Computed values

monoclinic P21/c phase of HfO2 with 3.12% of the O atoms removed for charge compensation and 6.25% of the cations replaced by Sr, layer by layer, in adjacent cation planes normal to the b axis of the ferroelectric phase, Hf30Sr2O62 supercell, zero stress
functional: r2SCAN
remark: not checked against measurements
orientationally averaged ε∞: 4.43

amorphous phase of In-Ga-Zn-O with 3:1:1 cation stoichiometry, O atom (bonded to 4 In; 3.75 Å from the defect) at an O vacancy holding one H (charge -1; as H on metal; the missing O was bonded to 3 In; nearest metals In at 1.8 Å, In at 2.0 Å, In at 2.5 Å, Zn at 2.6 Å and In at 3.6 Å)
functional: LAK on r²SCAN geometries
remark: such values missed their lab check; a learned potential made the glass; metals trap two of the electrons, and in HSE06 such forms are almost never as stable as charge +1
¹⁷O QCC (C_Q): -1.28 MHz

thermal ALD of TiSi2 on Si-terminated C54-TiSi2(111) from TiI4, then SiH2I2, doses: 10 Pa for 2 s then 100 Pa for 10 s, with 5 s purges
functional: a mean-field microkinetic model on optB88-vdW//rev-vdW-DF2 (worse than guessing on published processes)
remark: this model missed its lab check; saturation is unsure, as dense layers rebuild the surface; no growth of TiSi2; that may be false, as this functional puts deposition too far uphill
net Si atom uptake per ALD cycle at 400 °C: -0.021 atoms/nm²
net Ti atom uptake per ALD cycle at 400 °C: -0.011 atoms/nm²

ordered Hf0.5Zr0.5O2 (space group Pc), complex formed by a H interstitial and an Y-for-Zr substitution, polar orthorhombic phase, Hf and Zr in alternate (001) planes, charge -2, C1 symmetry, local vibrational mode: the highest of 3
functional: r2SCAN
mode kinetic energy fraction on the defect H: 0.98

the gas-phase reaction SiHMe(OEt)2 + NH3 → SiMe(NH2)(OEt)2 + H2
functional: ωB97M(2)//PBE0-D3(BJ)
remark: not checked against measurements; the barrier from the reactants' complex may be much higher
Δ‡H (one step, 298 K, from separated reactants): 152.9 kJ/mol

hydroxylated monoclinic ZrO2(-111), with 4.5 bridging OH per nm², N atom (in C12H33HfN4; bonded to 2 C and Hf; one of 2 alike) of reacted Hf(NEtMe)4 (turned into C12H33HfN4 (with H from the slab, on O and Zr)), coverage 0.75 per nm²
functional: r²SCAN on r²SCAN+rVV10 geometries
remark: other products may be lower
Bader effective charge of nitrogen in the ground state: -1.26 e
final-state Bader charge of N, including the core-hole charge: -1.19 e
screening electrons gained by the adsorbate with the core hole (Bader count, which overstates charge transfer): 0.17

6R-calcium digermanide (space group R-3m), at the r2SCAN equilibrium geometry
functional: PBEsol + Boltzmann transport with a constant relaxation time
remark: the same calculation in r2SCAN missed its lab check on Hall coefficients for a constant mean free path; the mean Hall coefficient's sign depends on the scattering that is assumed
low-field ordinary Hall constant at 295 K for a field applied along the a direction (positive if hole-like): 21.7 ×10⁻¹⁰ m³/C
low-field ordinary Hall coefficient RH at 295 K for B ∥ c: -15.4 ×10⁻¹⁰ m³/C
directional mean of the ordinary Hall coefficient for ωcτ ≪ 1 at 295 K (RH < 0 for electrons): 9.32 ×10⁻¹⁰ m³/C

surface reaction NH3(ads) + F(ads) → NH2(ads) + HF(ads) on Rh(211)
functional: optB88-vdW//rev-vdW-DF2
remark: the same calculation in rev-vdW-DF2 missed its lab check; a lower minimum lies just before the saddle
transition-state energy relative to the separately adsorbed reactants: 0.74 eV

hydrogenated amorphous silicon nitride (SiN:H) with 20% H (modelled as Si44N62H26), reaction Si-H + HBr → Si-Br + H2 of one molecule with one Si-H bond, at one 1.48 Å bond picked as typical, with the attacked Si bonded to 1 H and 3 N, and the leaving H to 1 Si, in the product
functional: r²SCAN+rVV10
remark: the glass is a bond-switching model
atoms-in-molecules (AIM) charge on the Si undergoing attack: 3.00 e
atoms-in-molecules (AIM) net charge of the molecule's bromine: -0.69 e

reaction ZrCl4* + H* → ZrCl3* + HCl* on Si-terminated ZrSi2(021) (axes c < a < b)
functional: r²SCAN+rVV10//rev-vdW-DF2
remark: this method puts whole depositions too far uphill
ΔEr (each adsorbed species calculated separately): 1.40 eV

lone strontium atom on a free-standing one-layer 1H-MoS2 membrane with one vacant S column (two S atoms missing), at the energy maximum along the penetration reaction coordinate
functional: r²SCAN+rVV10
distance from the sheet's mid-plane: 0.00 Å
atoms-in-molecules (AIM) charge on Sr: 1.10 e
local magnetic moment on the Sr atom from Hirshfeld partitioning: 0.00 μ_B
N↑ − N↓: 0 μ_B
nearest-neighbour Sr–Mo distance: 2.52 Å
nearest-neighbour Sr–S distance: 3.08 Å

wurtzite aluminum nitride, Li-for-Al substitution, most favourable atomic arrangement for each defect charge
functional: DD-r²SCAN
remark: not checked against measurements
relaxation volume in charge state -2 with the Fermi level at the valence band maximum: 4.0 Å^3
relaxation volume in charge state -2 with the Fermi level at the conduction band minimum: -10.0 Å^3
slope of defect formation energy vs. (001) biaxial tensile strain, charge state -2, Fermi level at VBM: -322 meV/%
dE_f/dε (uniaxial stress ∥ [100], tensile ε > 0, q = -2, EF = E_VBM): -115 meV/%